DFT results

Q: What does r2SCAN+rVV10//rev-vdW-DF2 give for the reaction Co(iPr-amd)2(g) + Al(C2H5)3(g) → CoAl(s) + 2 CH3CN(g) + 8 C2H4(g) + 2 HCN(g) + 9/2 H2(g) (iPr-amd: N,N'-diisopropylacetamidinate) (remark: this method missed its lab check, putting depositions too far uphill)?
A: The electronic reaction energy is 13.24 eV, the reaction free energy with each gas at 1 bar (200 °C) is 1.16 eV, the reaction free energy with each gas at 1 bar (300 °C) is -0.98 eV and the reaction free energy with each gas at 1 bar (400 °C) is -3.10 eV.

Q: What does PBE0-D3(BJ)//ωB97X-D3(BJ) give for gaseous CoCp2 (name: bis(cyclopentadienyl)cobalt) (remark: not checked against measurements)?
A: The anion vertical detachment energy is 0.82 eV.

Q: What does DFT-PBEsol give for the Al$_{3}$Sc(111)/Ti(0001) coincidence interface containing interstitial fluorine (0.87 nm² of interface per solute atom, supercell with 1:4 surface cells, rotation angle 0°, in-plane strains in Ti of -1.6% and -1.6%) (remark: the same calculation in r2SCAN missed its lab check; an idealized interface, with no sites tried inside the Ti; the conductor would break within itself first)?
A: The Rice-Wang change in the work of separation per solute atom (negative if embrittling) (solute on the Al3Sc fracture surface) is -1.08 eV.

Q: What does rev-vdW-DF2//r2SCAN+rVV10 give for SiH2(NEt2)2 adsorbed on β-Si3N4(0001) with 6.0 OH and 6.0 NH per nm² (coverage 0.67 × 10¹⁴ cm⁻², molecular state) (remark: not checked against measurements; the surface is metastable, as it has a lower form)?
A: The adsorption energy (negative if bound) is -0.81 eV.

Task: estimate the HISS + transition-state theory with r2SCAN prefactors result for V_O in a-In-Ga-Zn-O (In:Ga:Zn = 3:2:1) (average of all samples) (remark: a learned potential made the glass; not checked against measurements).
Answer: log10 of the defect's diffusivity in cm²/s (at 100 °C, Fermi level at the conduction band minimum, with trapping at charge 0) -24.8, log10 of the defect's diffusivity in cm²/s (at 200 °C, Fermi level at the conduction band minimum, with trapping at charge 0) -19.7, log10 of the defect's diffusivity in cm²/s (at 300 °C, Fermi level at the conduction band minimum, with trapping at charge 0) -16.3 and log10 of the defect's diffusivity in cm²/s (at 400 °C, Fermi level at the conduction band minimum, with trapping at charge 0) -14.0

Task: estimate the r2SCAN+rVV10 with HSE06 band edges result for the Zn interstitial in ZB InAs (optimal growth conditions for doping, Zn at 0 eV on a chemical-potential scale where the pure element is 0) (remark: a lower state may be missing; not checked against measurements).
Answer: formation energy with Fermi level at valence band top (charge +2) 0.29 eV and formation energy with Fermi level in mid gap 0.72 eV

Task: estimate the ωB97M-V//ωB97X-D3(BJ) result for the gas-phase dissociative electron attachment e⁻ + AsO2H → AsO2⁻ + H (remark: not checked against measurements).
Answer: thermochemical threshold energy at 0 K -1.14 eV

Task: estimate the r2SCAN+rVV10 result for one HCl molecule in glassy phosphosilicate network of composition Si$_{32}$P$_{4}$O$_{74}$ with 0.125 P atoms per Si (remark: not checked against measurements; the glass is a bond-switching model; for the intact gas, which may also react with the glass; in some cells a lower path may be missing).
Answer: barrier to permeation (highest point of the easiest path through the glass, relative to the free gas, median over 5 cells) 1.08 eV, barrier to permeation with zero-point energy (highest point of the easiest path through the glass, relative to the free gas, median over 5 cells) 1.14 eV, barrier to diffusion (highest point of the easiest path through the glass, relative to the lowest site, median over 5 cells) 1.56 eV and barrier to diffusion with zero-point energy (highest point of the easiest path through the glass, relative to the lowest site, median over 5 cells) 1.57 eV

Task: estimate the HISS result for C-site F in 4H-SiC (k configuration on the C sublattice, M(q = +2) = 1 μ_B, M(q = +1) = 0 μ_B) (remark: one charge is never the lowest (negative U); such values missed their lab check).
Answer: emission width at 0 K (electron capture at charge +2) 0.33 eV

Task: estimate the r2SCAN+rVV10 result for the reaction H* + H* → H2(g) (recombinative desorption) at the two atoms of one dimer (Si-H and Si-H) on otherwise clean Si(001) 2×1 surface with one Sn atom in the nearest equivalent outermost-layer site not bonded to the site (surface cell area 2.36 nm²).
Answer: zero-point correction to the activation barrier -0.10 eV and zero-point correction to the reaction energy (to the separated products) -0.16 eV

Task: estimate the ωB97M-V/SMD//B3LYP-D4 result for Ge-H oxidation of the Ge model cluster GeH(GeH$_{3}$)$_{2}$-H by HO$_{2}$⁻(aq) (no further explicit waters, etchant at 1 mol/L, one-step oxidation) (remark: this method missed its lab check; B3LYP-D4 and ωB97M-V disagree, so the saddle may be misplaced; probably too high, as this functional overestimates saddles with a long O-O bond; with so few waters the separated reactants lie too high, so the etchant seems too reactive; ωB97M-V's barriers for Ge and SiGe are far above those from measured etch rates).
Answer: gas-phase electronic part of the Gibbs energy barrier at 25 °C -3.3 kJ/mol, continuum solvation part of the Gibbs energy barrier at 25 °C 93.6 kJ/mol, zero-point part of the Gibbs energy barrier at 25 °C -9.2 kJ/mol, thermal enthalpy part of the Gibbs energy barrier at 25 °C 4.2 kJ/mol and entropic (-TΔS) part of the Gibbs energy barrier at 25 °C 28.4 kJ/mol

Q: What does rev-vdW-DF2 give for atomic B adsorbed on Al-terminated RuAl(100) (remark: this method missed its lab check)?
A: The formation energy (against BH3(g) and H2(g)) is 0.68 eV.

Task: estimate the HSE06 ΔSCF on r2SCAN+rVV10 geometries result for a C atom (in CO2; bonded to 2 O, and to O of the surface) of reacted CO2 (turned into CHO3 (with OH from the slab, on Hf)) on amorphous HfO$_{2}$ surface at a coverage of 6.7 OH per nm² (adsorption density 0.84 nm⁻²) (remark: its lab check passed, but had no case like this; one small patch, and a learned potential made the glass; other products may be lower; less sure, as electrons probably drifted into a level that the hole pulls down).
Answer: core-level C 1s binding energy (from the vacuum level of the adsorbate-free surface, calibrated to one measured line) 294.44 eV

Q: What does LAK on r2SCAN geometries give for an O atom (bonded to 1 In, 1 Ga and 1 Zn at 1.86 to 2.15 Å) in amorphous InGaZnO$_{4}$ with a low mass density of 5.24 g cm⁻³ (defect-free quenched configuration #7) (remark: such values missed their lab check; a learned potential made the glass)?
A: The quadrupole coupling C_Q of ¹⁷O is 3.11 MHz.

Task: estimate the r2SCAN on r2SCAN+rVV10 geometries result for intact adsorbed thiophene on bare Mo(110) slab (adsorption density 0.89 nm⁻²) (remark: at best metastable, as a reacted form is lower).
Answer: work function with the adsorbate 4.01 eV

Q: What does TASK on r2SCAN geometries give for R3m InGaZnO$_{4}$ with Ti substituted for 6.25% of the In atoms (7.7×10²⁰ cm⁻³) (non-SOC calculation, crystal with distinct Ga and Zn layers, ordered array of charge-neutral dopants, undoped lattice constants from r2SCAN) (remark: not checked against measurements; dopant states pin the Fermi level, so the carrier count is an estimate)?
A: The mean energy of the third-lowest Ti d level in the conduction band (above the valence band edge) is 5.58 eV, the bottom of the third-lowest Ti d level in the conduction band (above the valence band edge) is 5.50 eV, the top of the third-lowest Ti d level in the conduction band (above the valence band edge) is 5.80 eV, the filling of the third-lowest Ti d level in the conduction band is 0.0 % and the share on Ti of the third-lowest Ti d level in the conduction band is 55 %.

Q: What does HSE06-D3//r2SCAN+rVV10 give for COS on amorphous Al$_{2}$O$_{3}$ with 7.2 OH/nm² (coverage 0.90 × 10¹⁴ cm⁻², molecular state) (remark: not checked against measurements; one small patch, and a learned potential made the glass; the surface is metastable, as it has a lower form)?
A: The adsorption energy (negative if bound) is -0.51 eV.

Task: estimate the r2SCAN+rVV10 result for HBr-covered MgO(100) (0.7 HBr/nm², initially bare) (surface unit cell of 1.41 nm²).
Answer: mean Bader charge (added Br bonded to 1 Mg) -0.81 e and mean Br-Mg bond length (added Br bonded to 1 Mg) 2.678 Å

Q: What does HSE06 on r2SCAN+rVV10 geometries give for Pca2₁ HfO$_{2}$ with In on 3.12% and Ta on 3.12% of the cation sites (zero pressure, single Hf$_{30}$InTaO$_{64}$ SQS realization, uniform (no nucleation or domain walls) switching via Pbcm with through-plane O displacement past the cations)?
A: The calculated band gap (at the transition state) is 5.41 eV.

Q: What does HSE06 ΔSCF on r2SCAN geometries give for In-site Sn in bixbyite In$_{2}$O$_{3}$ [#206] (charge +1, on the In site with 6 O at 2.18 Å, atom: In with 6 O at 2.12 to 2.27 Å, 3.4 Å from the defect) (remark: such values missed their lab check, which had only other elements)?
A: The core-level In 3d binding-energy shift (relative to the same site in the perfect crystal) is 0.44 eV and the core-level In 3d binding-energy shift (relative to the mean over In's sites in the perfect crystal) is 0.46 eV.

Q: What does PBEsol on r2SCAN geometries give for an extra Ga atom in amorphous SiBCN with 8% H (Fermi level at mid-gap) (remark: not checked against measurements; the glass is a bond-switching model; the guest binds to a flaw of the glass in some cells)?
A: The most stable charge state is 1 e.

Q: What does rev-vdW-DF2 give for AlH(CH3) adsorbed on Al-terminated θ-CuAl2(001) precovered with 2.2 acac per nm² (1.83 nm² cell, acac: acetylacetonate) (remark: the surface itself rearranges; the layer has a lower arrangement that the search missed)?
A: The shortest bond from adsorbate Al to surface Cu is 2.55 Å, the shortest bond from adsorbate Al to surface Al is 2.69 Å, the shortest bond from adsorbate H to surface Al is 1.76 Å, the Al-C bond length within the adsorbate is 1.97 Å, the C-H bond length within the adsorbate is 1.10 Å and the Al-H bond length within the adsorbate is 1.74 Å.

Q: What does ωB97X-D3(BJ) give for gaseous SiMe2(NMe2)2⁺ (doublet, cation of: bis(dimethylamino)dimethylsilane)?
A: The zero-point energy is 6.545 eV.

Q: What does scalar-relativistic r2SCAN give for the C–N pair (neutral atoms, isolated) (lowest electronic state found, interaction energy divided by the bare nuclear Coulomb repulsion) (remark: not checked against measurements)?
A: The screening function (0.25 Å apart) is 0.273, the screening function (0.3 Å apart) is 0.220, the screening function (0.35 Å apart) is 0.182, the screening function (0.4 Å apart) is 0.154, the screening function (0.45 Å apart) is 0.130 and the screening function (0.5 Å apart) is 0.108.

Task: estimate the DFT-r2SCAN result for an O atom (bonded to 3 In and 1 Zn; 2.73 Å from the defect) at an O vacancy (charge 0; the missing O was bonded to 3 In and 2 Zn; nearest metals In at 1.5 Å, Zn at 2.2 Å, Zn at 2.3 Å, In at 2.6 Å and In at 2.6 Å) in amorphous oxide of In and Zn in the atomic ratio 1:5 (remark: not checked against measurements; a learned potential made the glass; with the core hole its sign may differ).
Answer: initial-state O 1s binding-energy shift (relative to its element's mean in the defect-free film) 0.35 eV and initial-state O 1s binding-energy shift (relative to the same atom without the defect) 0.46 eV

Q: What does PW6B95-D3(BJ)//ωB97X-D3(BJ) (ωB97X-V for some structures) give for the gas-phase reaction MoO2Br2 + Si(CH3)(OSiH3)3 → MoO2(CH3)Br + SiBr(OSiH3)3 (second reactant: a molecular model of a methyl; surface modeled: a low-k organosilicate) (remark: not checked against measurements; another of the model's groups binds in the highest saddle, which may lie too low)?
A: The activation enthalpy at 298 K (from separated reactants, singlet path) is 157.5 kJ/mol.

Task: estimate the B3LYP-D4/C-PCM result for the second transition state in the aqueous cleavage of the Si-N bond of Si(OH)2-NH in the ring Si(OH)2NH(SiH2NH)3 (a cluster model of silicon nitride) by acid hydrolysis with H3O⁺ (3 further explicit waters, etchant at 1 mol/L, associative path; at this point: H transfer).
Answer: Si-N distance (bond to the leaving group) 1.992 Å and magnitude of the imaginary frequency 471 cm-1

Q: What does rev-vdW-DF2 give for SiH$_{3}$CH$_{2}$CHCH$_{2}$ on the Co/Si-terminated (100) surface of CoSi (remark: this method missed its lab check; some starts fell apart, so it may be short-lived)?
A: The adsorption energy (negative if bound) is -2.22 eV and the formation energy (against CH4(g), SiH4(g) and H2(g)) is 0.82 eV.

Task: estimate the rev-vdW-DF2 result for NH$_{2}$(a) + O(a) → NH(a) + OH(a) on CoSi$_{2}$(111) (Si-terminated) (remark: this method missed its lab check; a lower minimum lies just before the saddle; the top lies below the separated reactants or products).
Answer: activation barrier from the separately adsorbed reactants 0.43 eV

Q: What does DFT-HSE06 give for the Ti interstitial in rhombohedral AlF$_{3}$ (remark: a lower state may be missing; this method missed its lab check)?
A: The lowest stable charge is -2 e.

Q: What does ωB97M-V//ωB97X-D3(BJ) give for gaseous CH2=NH (name: methanimine)?
A: The N 2p share of the orbital emptied by vertical ionization is 67 %, the H 1s share of the orbital emptied by vertical ionization is 17 %, the N 2s share of the orbital emptied by vertical ionization is 11 % and the root-mean-square radius of the orbital emptied by vertical ionization is 1.3 Å.

Task: estimate the rev-vdW-DF2 result for the reaction cyclo[CH(SiH)CHCHCHCH]* → cyclo[CH(Si)CHCHCHCH]* + H* on Ni/Si-terminated NiSi(111) (remark: not checked against measurements).
Answer: reaction energy (each species adsorbed separately) -0.63 eV